Computed values

CH3NH2 on the Al/Ir-terminated (110) surface of IrAl / optB88-vdW//rev-vdW-DF2 (remark: the same calculation in rev-vdW-DF2 missed its lab check on binding energies) / ΔG_ads (harmonic approximation, 200 °C, 10 Pa) 0.18 eV / ΔG_ads (harmonic approximation, 300 °C, 10 Pa) 0.43 eV / ΔG_ads (harmonic approximation, 400 °C, 10 Pa) 0.68 eV
the gas-phase ligand exchange PtF6 + Si2H6 → PtHF5 + SiH3SiH2F / ωB97X-D3(BJ) (remark: a species has a lower, rearranged form) / ΔSr(T = 298 K, P = 1 bar) 56.9 J/(mol K) / zero-point energy difference (products minus reactants) 0.3 kJ/mol
clean W(110), trichloro(cyclopentadienyl)hafnium adsorbed on a full inhibitor layer of acetylacetone (enol) (bound by Hacac → C5H7O2* + ½ H2; 2.7 per nm²), less one molecule per cell,, in-plane cell area 1.48 nm² / optB88-vdW//r2SCAN+rVV10 (remark: not checked against measurements) / molecular E_ads, negative for exothermic adsorption -2.14 eV
otherwise H-terminated Si(001)-(2×1) with nonrebonded SB steps, reaction SiH3Cl(g) → SiH3* + Cl* (dissociative adsorption) at two neighbouring atoms of a step's edge (bare Si and bare Si), in-plane supercell area 4.73 nm² / transition-state theory on HSE06-D3(BJ)//r2SCAN+rVV10 (remark: r2SCAN+rVV10 missed its lab check on barriers; a spin crossing wasn't calculated) / log10(rate/s⁻¹) per free site from the gas at 1 Torr, 400 °C 2.6 / log10(rate/s⁻¹) per free site from the gas at 1 Torr, 600 °C 2.4 / log10(rate/s⁻¹) per free site from the gas at 1 Torr, 800 °C 2.4 / log10(rate/s⁻¹) per free site from the gas at 1 Torr, 1000 °C 2.4 / log10(k/s⁻¹) from the adsorbed state at 400 °C 9.8 / log10(k/s⁻¹) from the adsorbed state at 600 °C 10.2
HCl-treated bixbyite Y2O3(111) (bare before treatment, 6.2 HCl/nm² adsorbed), 1.94 nm² slab cell / r2SCAN+rVV10 (remark: a rebuilt layer, which a real surface needn't reach) / mean q_Bader(O) before modification, lifted surface O bonded to 2 added H atoms -1.48 e / mean Bader charge on the modified surface, lifted O bonded to 2 added H -1.22 e
amorphous 1:2:1 indium-gallium-zinc oxide, O atom (neighbours Ga at 1.89 Å (which has 4 O), Zn at 1.97 Å (4 O), Zn at 2.06 Å (4 O), In at 2.15 Å (5 O)), defect-free quenched configuration #2, spectral broadening 1 eV, measured ZnO peak used as the energy calibration standard / LAK with a full core hole on r2SCAN geometries (remark: such values missed their lab check; a learned potential made the glass) / leading-edge position of the O K-edge XAS at σ_abs = 0.25 Mb 532.39 eV / spectral centroid Ec of the oxygen K-edge absorption in the range 528 to 548 eV 538.44 eV / location of the 1st of 2 maxima in the O K-edge absorption cross-section 534.4 eV / energy position of oxygen K-edge XANES peak 2 of 2 537.7 eV
3C-SiC (F-43m) with Sn on 1.56% of the C sites (7.6×10²⁰ cm⁻³), periodic array of neutral dopants, at the undoped r2SCAN lattice, no spin-orbit coupling / TASK on r2SCAN geometries (remark: not checked against measurements) / relative conduction band velocity at EF assuming one electron per dopant (doped over undoped, with the dopant-array band-folding correction) 1 / unfolded conduction-band spectral weight at the Fermi level expected for one electron per dopant 90 % / tin admixture in the conduction band at the level reached if each dopant gave one electron 2.7 % / replaced-atom character of the undoped conduction band at the energy corresponding to a filling of one electron per dopant 0.4 %
self-trapped-hole peroxide center with net charge +2 in amorphous In-Ga mixed oxide ([In]:[Ga] = 1:1), charge +2, as a peroxide ion, with O bonded to Ga at 2.07 Å, In at 2.19 Å, and O bonded to Ga at 1.96 Å, Ga at 2.11 Å / r2SCAN (remark: a learned potential made the glass) / bond distance R_O–O 1.495 angstrom / highest harmonic frequency from a partial Hessian of the defect atoms only 833 cm⁻¹ / mean atoms-in-molecules (AIM) charge of that oxygen -0.71 e